First-principles data

r2SCAN run on YScCuS2Te2O14 in P1 finished: avg. distance from Sc to its 8 NNs = 2.295 Å